Computed values

Pt3FePdNi3 in P4mm was studied in MACE-MPA-0 (machine-learned potential), where its bulk modulus equals 206 GPa.
Within PET-OMat-S (machine-learned potential), RuScZr in #47 is found to have a bulk modulus of 103 GPa.
La2Ni2O5 in #55 was studied in MACE-MPA-0 (machine-learned potential), where its bulk modulus equals 124 GPa.
WV2CrN4 in Cmmm was studied in MACE-MPA-0 (machine-learned potential), where its bulk modulus equals 277 GPa.
GdSc2ZnN in P4/mmm was studied in MACE-MPA-0 (machine-learned potential), where its bulk modulus equals 97 GPa.
Within r2SCAN, Al2Co4CrRu in #166 is found to have a bulk modulus of 212 GPa.
MnCrP2 in P63/mmc (on the lattice of MnWP2) was studied in PBEsol, where its bulk modulus equals 104 GPa.
Nb2Ta3Mo4 in P-3m1 was studied in MACE-MPA-0 (machine-learned potential), where its bulk modulus equals 256 GPa.
Au5Fe3 in #65 was studied in PET-OMat-S (machine-learned potential), where its bulk modulus equals 129 GPa.
As2CsMg4Sb in #123 was studied in MACE-MPA-0+D3(BJ) (machine-learned potential), where its bulk modulus equals 27 GPa.
CoIrNb in #194 was studied in r2SCAN, where its bulk modulus equals 284 GPa.
Within PET-MAD-S 1.6+D3(BJ) (machine-learned potential), ordered CdS0.5Se0.25Te0.25 in #5 is found to have a bulk modulus of 52 GPa.
Co2HfIn3Ni2 in #115 was studied in MACE-MPA-0 (machine-learned potential), where its bulk modulus equals 133 GPa.
Within PET-OMat-S (machine-learned potential), As6Ga5In2Sb in #160 is found to have a bulk modulus of 52 GPa.
Within PBEsol, Co2Nb in #12 is found to have a bulk modulus of 242 GPa.
Within PBEsol, Cr2HfIn in #123 (remark: not the ground state) is found to have a bulk modulus of 122 GPa.